We ran BEEF-vdW on As incorporated on the Sn sublattice in Sn2Ru in I4/mcm, No. 140 (1 in every 16 substituted) and found that its density of states within about 0.4 eV of the Fermi level is 0.616 states/eV per atom. We ran MS0 on Cl incorporated on the O sublattice in Zr3O in R-3c, No. 167 (1 in every 8 substituted) and found that its density of states within about 0.4 eV of the Fermi level is 0.588 states/eV per atom. When Cd substituting for Al (site 2 of 2) in NbNiAl2 in I-4m2 (5.56% Cd) is calculated with DFT (PBEsol), the density of states within about 0.4 eV of the Fermi level is 0.796 states/eV per atom. When TiMoS2Te2 in P-6m2 is calculated with rev-vdW-DF2, the density of states within about 0.4 eV of the Fermi level is 0.632 states/eV per atom, the spin polarisation near the Fermi level is 8.74 % and the largest spin moment on one atom is 0.177 μB. We ran DFT (PBEsol) on In incorporated on the Ge sublattice (site 4 of 4) in Sn5Ge7 in P2, No. 3 (1 in every 14 substituted) and found that its density of states within about 0.4 eV of the Fermi level is 0.162 states/eV per atom. We ran r2SCAN meta-GGA on a neutral Sc monovacancy (4-fold site) in Sc4S3 in Cmmm, No. 65 (28-atom host supercell) and found that its density of states within about 0.4 eV of the Fermi level is 0.525 states/eV per atom. When a neutral Mo-on-Ti antisite in AuMoTi2 in P4/mmm, No. 123 (32-atom host supercell) is calculated with r2SCAN+rVV10, the density of states within about 0.4 eV of the Fermi level is 0.799 states/eV per atom. When Ir8SiO15 in P1 (far pair) is calculated with HSE06 hybrid DFT, the density of states within about 0.4 eV of the Fermi level is 0.426 states/eV per atom. When Si substituting for Ga (12-fold site) in YCu4Ga6 in P-6m2 (5.56% Si) is calculated with vdW-DF-cx, the density of states within about 0.4 eV of the Fermi level is 0.317 states/eV per atom. We ran r2SCAN meta-GGA on In incorporated on the Al sublattice in AlAu in Cmcm, No. 63 (1 in every 12 substituted) (remark: doubtful) and found that its density of states within about 0.4 eV of the Fermi level is 0.244 states/eV per atom. When a neutral vanadium-on-Zr antisite in Co3VZr2 in R-3m, No. 166 (24-atom host supercell) is calculated with DFT (PBEsol), the density of states within about 0.4 eV of the Fermi level is 1.062 states/eV per atom, the spin polarisation near the Fermi level is 2.76 %, the net spin moment of the cell is 1.85 μB and the largest spin moment on one atom is 1.207 μB. We ran v2-sregTM on TiTaMo6 in P4/mmm and found that its density of states within about 0.4 eV of the Fermi level is 0.656 states/eV per atom.